Within PET-OMat-S (machine-learned potential), Mn replacing Cr (next to 8 Cr) in V$_{3}$Cr$_{4}$ in R$\bar{3}$, #148 (site fraction 1/16) is found to have a substitution energy E$_{sub}$ of -0.2 eV. The (010) surface of La$_{2}$Mo$_{2}$C$_{3}$ in C2/m, #12 (film thickness 3.4 Å) was studied in PET-MAD-S 1.6 (machine-learned potential), where its surface energy σ equals 1.6 J/m^2. Sn substituting for Ti (site 2 of 3) in Li2Ti6O13 in C2/m (1 in 12) was studied in DFT-HSE06 (remark: doubtful: the cell isn't fully relaxed), where its substitution energy E$_{sub}$ equals 5.3 eV. Nb2MoAl2 in P-1 was studied in DFT-r2SCAN, where its DOS near E$_{F}$ (about ±0.4 eV) equals 0.666 states/eV per atom.